Computed values

- Y2Ag in I4/mcm: DFT (r2SCAN) (remark: without LO-TO splitting) top optical phonon 131 cm⁻¹